Crystal  Case  Method  Remark  Result
c-Ge (Fd-3m) containing 1.4×10²¹ In atoms per cm³ on lattice sites (3.12 at.%)  periodic arrangement of neutral dopant atoms, undoped bulk r2SCAN cell dimensions, without spin-orbit coupling, E_CBM evaluated at L  HSE06 on r2SCAN geometries  not checked against measurements  E_VBM − E_F 0.464 eV; CBM position above E_F 1.083 eV
2H-WSe2 (P63/mmc) with Nb on 2% of the W sites (3.2×10²⁰ cm⁻³)  bulk layered crystal, periodic array of neutral dopants, at the undoped r2SCAN+rVV10 lattice, no spin-orbit coupling  LAK on r2SCAN+rVV10 geometries  not checked against measurements; the sampled k-points may miss some valleys  Fermi level position below the valence band maximum of the undoped host at the same hole concentration with a jellium background 0.207 eV
SiGe (F-43m) at a substitutional Ga doping level of 3.7×10²⁰ cm⁻³ (Ge-site dopant fraction x = 1.56%)  neutral dopants arranged periodically in an ordered alloy, fixed undoped r2SCAN cell, without spin-orbit interaction  LAK on r2SCAN geometries  not checked against measurements  depth of E_F below the valence-band edge for rigid undoped-host bands with the same hole count 0.187 eV; N(E_F) of the undoped host with rigid bands at the same hole concentration 3.1e+21 per eV per cm³
2H-WSe2 (P63/mmc) with P on 6.25% of the Se sites (2.0×10²¹ cm⁻³)  bulk layered crystal, periodic array of neutral dopants, at the undoped r2SCAN+rVV10 lattice, no spin-orbit coupling  HSE06 on r2SCAN+rVV10 geometries  not checked against measurements; the sampled k-points may miss some valleys  Fermi level position below the valence band maximum of the undoped host at the same hole concentration with a jellium background 0.478 eV
SiGe (F-43m) with B on 3.7% of the Si sites (8.7×10²⁰ cm⁻³)  ordered alloy, periodic array of neutral dopants, at the undoped r2SCAN lattice, no spin-orbit coupling  r2SCAN  not checked against measurements  E_VBM − E_F 0.327 eV; CBM position above E_F 1.085 eV
2H-WSe2 (space group P63/mmc) with As replacing 1% of the Se atoms (3.2×10²⁰ cm⁻³)  bulk layered compound, periodic impurities in the neutral charge state, lattice vectors from r2SCAN+rVV10 before doping, SOC off  r2SCAN on r2SCAN+rVV10 geometries  not checked against measurements; the sampled k-points may miss some valleys  Fermi level position below the valence band maximum of the undoped host at the same hole concentration with a jellium background 0.199 eV
2H-MoSe2 (space group P63/mmc) with Ta replacing 4.17% of the Mo atoms (6.7×10²⁰ cm⁻³)  bulk layered compound, periodic impurities in the neutral charge state, lattice vectors from r2SCAN+rVV10 before doping, SOC off  TASK on r2SCAN+rVV10 geometries  not checked against measurements  depth of E_F below the valence-band edge for rigid undoped-host bands with the same hole count 0.305 eV; N(E_F) of the undoped host with rigid bands at the same hole concentration 3.7e+21 per eV per cm³
2H-WS2 (space group P63/mmc) with P replacing 1% of the S atoms (3.7×10²⁰ cm⁻³)  bulk layered compound, periodic impurities in the neutral charge state, lattice vectors from r2SCAN+rVV10 before doping, SOC off  LAK on r2SCAN+rVV10 geometries  not checked against measurements  E_VBM − E_F 0.254 eV; CBM position above E_F 1.407 eV
In-doped Si (Fd-3m, 2.3×10²⁰ cm⁻³, 0.463 at.% substitutional In)  neutral dopants in a periodic supercell, undoped r2SCAN lattice parameters, without SOC  TASK on r2SCAN geometries  not checked against measurements  E_VBM − E_F 0.114 eV; CBM position above E_F 1.066 eV
P63mc GaN containing 2.7×10²¹ cm⁻³ of Mg_Ga substitutional defects (6.25% of Ga sites)  neutral dopants in a periodic supercell, undoped r2SCAN lattice parameters, without SOC  r2SCAN  not checked against measurements  Fermi level position below the valence band maximum of the undoped host at the same hole concentration with a jellium background 0.266 eV
4.5×10²⁰ cm⁻³ Ga-doped SiC (polytype 3C, F-43m, Si-site dopant fraction 0.926%)  neutral dopants in a periodic supercell, undoped r2SCAN lattice parameters, without SOC  r2SCAN  not checked against measurements  depth of E_F below the valence-band edge for rigid undoped-host bands with the same hole count 0.066 eV; N(E_F) of the undoped host with rigid bands at the same hole concentration 9.5e+21 per eV per cm³
F-43m SiGe with [Al_Si] = 1.5×10²¹ cm⁻³ (6.25% of Si sites)  neutral dopants arranged periodically in an ordered alloy, fixed undoped r2SCAN cell, without spin-orbit interaction  LAK on r2SCAN geometries  not checked against measurements  E_VBM − E_F 0.403 eV; CBM position above E_F 1.436 eV
SiGe (F-43m) with In on 0.926% of the Ge sites (2.2×10²⁰ cm⁻³)  ordered alloy, periodic array of neutral dopants, at the undoped r2SCAN lattice, no spin-orbit coupling  r2SCAN  not checked against measurements  E_VBM − E_F 0.127 eV; CBM position above E_F 0.855 eV
In-doped Si3Ge (P-4m2, 1.56% of Ge sites substituted, 1.9×10²⁰ cm⁻³)  neutral dopants arranged periodically in an ordered alloy, fixed undoped r2SCAN cell, without spin-orbit interaction  LAK on r2SCAN geometries  not checked against measurements  depth of E_F below the valence-band edge for rigid undoped-host bands with the same hole count 0.120 eV; N(E_F) of the undoped host with rigid bands at the same hole concentration 2.6e+21 per eV per cm³
2H-MoSe2 (space group P63/mmc) with As replacing 1% of the Se atoms (3.2×10²⁰ cm⁻³)  bulk layered compound, periodic impurities in the neutral charge state, lattice vectors from r2SCAN+rVV10 before doping, SOC off  r2SCAN on r2SCAN+rVV10 geometries  not checked against measurements  Fermi level position below the valence band maximum of the undoped host at the same hole concentration with a jellium background 0.179 eV
Ge (Fd-3m) with In on 0.781% of the Ge sites (3.4×10²⁰ cm⁻³)  periodic array of neutral dopants, at the undoped r2SCAN lattice, no spin-orbit coupling, conduction band edge taken at L  LAK on r2SCAN geometries  not checked against measurements  depth of E_F below the valence-band edge for rigid undoped-host bands with the same hole count 0.209 eV; N(E_F) of the undoped host with rigid bands at the same hole concentration 2.6e+21 per eV per cm³